First-principles data

Nb4SiCN2 (C2/m)
functional: LDA
volume: 13 Å³ per atom

ScSbO<sub>4</sub> (I4<sub>1</sub>/amd)
functional: LDA
volume: 13 Å³ per atom